DFT results

Crystal & System & Theory & Remark & Isotropic ¹¹⁵In hyperfine coupling [MHz] & Principal ¹¹⁵In hyperfine value (smallest in size) [MHz] & Principal ¹¹⁵In hyperfine value (middle in size) [MHz] & Principal ¹¹⁵In hyperfine value (largest in size) [MHz] \\
\hline
amorphous InGaZnO$_{4}$ with a low mass density of 5.24 g cm⁻³ & In atom (neighbours O at 2.02, 2.11, 2.13, 2.15 and 2.18 Å; nearest metal In at 3.10 Å; 4.56 Å from the defect) at interstitial H (charge 0; as H on metal; nearest metals Zn at 1.7 Å, Zn at 2.3 Å, Zn at 2.9 Å, Ga at 3.1 Å and In at 3.4 Å) & HSE06 on r²SCAN geometries & a learned potential made the glass; this method's Ga and In couplings were 30 to 70% too small in two measured radicals; the isotropic part lacks core polarization; this form is never the stable one in HSE06 & 12.8 & 7.8 & 8.5 & 22.0 \\